First-principles data

formula; case; theory; remark; result
InGaZnO4 (amorphous); "Zn atom (bonded to 4 O; 3.33 Å from the defect) at an O vacancy (charge 0; the missing O was bonded to 2 In, 1 Ga and 1 Zn; nearest metals Ga at 1.4 Å, In at 2.0 Å, Zn at 2.5 Å, In at 2.7 Å and Zn at 3.2 Å)"; r²SCAN; "such values missed their lab check; a learned potential made the glass"; "⁶⁷Zn C_Q 19.6 MHz; asymmetry ηQ of the quadrupole coupling tensor 0.22"
a-SiO2 with OH coverage of 4.1 nm⁻²; "Mo atom (in Cl2MoO; bonded to O and 2 Cl, and to 2 O of the surface) of the adsorbed product of the step O-H* + O-MoOCl3* → (O)2MoOCl2* + HCl (earlier: MoOCl4 binds at O-H and loses Cl as HCl), adsorbate coverage of 0.69 per nm²"; r2SCAN on r2SCAN+rVV10 geometries; "one small patch, and a learned potential made the glass; the surface is metastable, as it has a lower form; the product may have lower forms"; ground-state Bader charge of Mo 2.62 e